{"compound": "bare C54-TiSi2(001)", "system": "surface Ti atom (bonded to 5 Si, and to 2 C of the adsorbate; level with the adsorbate-free surface's top heavy atom) beside intact adsorbed Mo(CO)6, coverage 0.64 per nm²", "method": "RPBE ΔSCF on r²SCAN+rVV10 geometries", "remark": "its lab check passed, but had no case like this; the thin slab distorts; the surface is metastable, as it has a lower form; at best metastable, as a reacted form is lower", "ΔEB(Ti 2p3/2) relative to the substrate line [eV]": 0.66}
{"compound": "clean (101) face of TiO₂ in the anatase structure", "system": "surface Ti atom (bonded to 5 O, and to O of the adsorbate; 0.7 Å below the adsorbate-free surface's top heavy atom) beside intact adsorbed SiMe3(OMe), adsorbate coverage of 0.86 per nm²", "method": "PBEsol ΔSCF on r²SCAN+rVV10 geometries", "remark": "its lab check passed, but had no case like this; less sure, as electrons probably drifted into a level that the hole pulls down; less sure for a transition metal in a compound", "ΔEB(Ti 2p3/2) relative to the substrate line [eV]": 0.02}
{"compound": "bare TiN(100)", "system": "surface Ti atom (bonded to 5 N, and to Al of the adsorbate; 0.1 Å below the adsorbate-free surface's top heavy atom) beside the adsorbed product of the step AlCl3 → AlCl2* + Cl*, coverage 0.86 per nm²", "method": "r²SCAN ΔSCF on r²SCAN+rVV10 geometries", "remark": "its lab check passed, but had no case like this; the product may have lower forms", "ΔEB(Ti 2p3/2) relative to the substrate line [eV]": -0.06, "initial-state part of BE(Ti 2p3/2) − BE(substrate Ti 2p3/2) [eV]": -0.21, "Ti 2p3/2 final-state shift vs. the substrate line [eV]": 0.15}